Calculated properties

[DFT (r2SCAN)] amorphous InGaZnO4, Zn atom (neighbours O at 1.90, 1.99, 1.99 and 2.00 Å; nearest metal Ga at 3.15 Å; 2.29 Å from the defect) at interstitial H (charge +1; as a hydroxyl; nearest metals Zn at 2.3 Å, Zn at 2.3 Å, Zn at 2.6 Å, Zn at 2.6 Å and In at 2.8 Å) (remark: not checked against measurements; a learned potential made the glass; without the cell's charged background, about 0.2 eV higher per unit of positive charge; with the core hole its sign may differ): initial-state Zn 1s binding-energy shift (relative to its element's mean in the defect-free film) = 0.00 eV, initial-state Zn 1s binding-energy shift (relative to the same atom without the defect) = 0.21 eV